crystal & symmetry & case & functional & remark & result & measured \\
\hline
VFe & P4/mmm, no. 123 & - & PBEsol+SOC & - & density of states within about 0.2 eV of the Fermi energy 1.066 states/eV per atom; largest on-site spin moment 1.726 μB; maximum on-site orbital magnetic moment (absolute value) 0.057 μB & VFe (CsCl type, ordered, Pm-3m): ordered moment = 1.14 μB (for Fe, approximate, derived from sublattice moments of 80% ordered sample) \\
Sn5Pb2Si3 & Imm2, no. 44 & +1% equibiaxial strain in (001) & rMS-RPBEl & - & density of states within about 0.2 eV of the Fermi energy 0.168 states/eV per atom & - \\
Lu3NiAl3Ge2 & P-62m, no. 189 & lattice parameters set to Y3NiAl3Ge2 values & r2SCAN-L & - & density of states within about 0.2 eV of the Fermi energy 0.466 states/eV per atom & - \\
Ir2RhCo4Ni & P4/mmm, no. 123 & - & HSE & - & density of states within about 0.2 eV of the Fermi energy 0.527 states/eV per atom; spin polarisation of the electronic states near the Fermi level -49.86 %; largest on-site spin moment 2.263 μB & - \\
ZrPdAuIn & F-43m, no. 216 & -1% equibiaxial strain in (111) & vdW-DF-C09 & - & density of states within about 0.2 eV of the Fermi energy 0.436 states/eV per atom; Fermi velocity averaged over the Fermi surface 5.800 10⁵ m/s & - \\
Zr2PdCu & P4/mmm & - & DFT-LDA & - & density of states within about 0.2 eV of the Fermi energy 1.107 states/eV per atom; Fermi velocity averaged over the Fermi surface 3.212 10⁵ m/s & - \\
Ti3Te4 & C2/m & - & DFT-LDA & - & density of states within about 0.2 eV of the Fermi energy 1.010 states/eV per atom & - \\
Cu5GaAl4 & P4/mmm, no. 123 & - & DFT-LDA & doubtful & density of states within about 0.2 eV of the Fermi energy 0.241 states/eV per atom & - \\
Ca2Rh3Zn & R-3m, no. 166 & under uniaxial strain of +2% in the [0001] direction & GGA-PBEsol & - & density of states within about 0.2 eV of the Fermi energy 0.964 states/eV per atom; E_strain 3.462 meV/atom; uniaxial stress (+ tensile, − compressive) 3.135 GPa & - \\
Sr2RuCoO6 & C2/m & - & MVS & - & density of states within about 0.2 eV of the Fermi energy 1.073 states/eV per atom & - \\
LaCu3As2 & P-3m1 & on the lattice of LaCu3P2 & HSE & - & density of states within about 0.2 eV of the Fermi energy 0.048 states/eV per atom & - \\
PdNiInSn & P4mm, no. 99 & under uniaxial strain of -2.4% in the [001] direction & vdW-DF2 & - & density of states within about 0.2 eV of the Fermi energy 0.463 states/eV per atom; Fermi velocity averaged over the Fermi surface 6.230 10⁵ m/s & - \\
InBiS2 & P2/c & - & r²SCAN & - & density of states within about 0.2 eV of the Fermi energy 0.150 states/eV per atom & - \\
TiMoRu2 & P4/mmm, no. 123 & +0.8% equibiaxial strain in (100) & AM05 & doubtful: the average over energy may be far from the value at the Fermi level itself, and can even change the other way & density of states within about 0.2 eV of the Fermi energy 0.776 states/eV per atom & - \\
HfZrSi2 & P4/mmm, no. 123 & +3% [100] uniaxial strain, lateral dimensions fixed & SCAN & - & density of states within about 0.2 eV of the Fermi energy 0.219 states/eV per atom; Fermi velocity averaged over the Fermi surface 4.188 10⁵ m/s; E_strain 8.787 meV/atom; uniaxial stress (+ tensile, − compressive) 5.003 GPa & - \\
Fe4IrPdSi2 & P-4m2, no. 115 & - & GGA-PBEsol & - & density of states within about 0.2 eV of the Fermi energy 0.678 states/eV per atom; spin polarisation of the electronic states near the Fermi level -26.36 %; largest on-site spin moment 2.701 μB; atomic orbital magnetic moment (most magnetic element) 0.043 μB & - \\